Computed values

monoclinic Zr$_4$AsSeS$_4$ (Cm, monoclinic)
functional: TM
remark: doubtful: it includes the strain energy of another functional's geometry
energy of mixing from Zr4AsSe5 and Zr4AsS5 in the C2/m structure: -5.781 meV/atom